monoclinic Hf1 O6 Sn1 Zn2 (P2_1/c), (010) facet, 8.0 Å thick film | LDA | theoretical minimum direct band gap: 2.017 eV
TaRuN (P4/nmm), (100) surface, 6.0 Å film | r²SCAN (remark: doubtful: it includes the strain energy of another functional's geometry) | γ_surf: 2.84 J m-2
trigonal Pb1 Se3 Sn2 (P-3m1), (11-20) facet, 4.2 Å thick film | r²SCAN (remark: doubtful: it includes the strain energy of another functional's geometry) | γ_surf: 0.16 J m-2
rhombohedral ordered InP0.5As0.5 (R3m), (11-20) facet, 6.4 Å thick film | r²SCAN | VBM depth below vacuum: 5.28 eV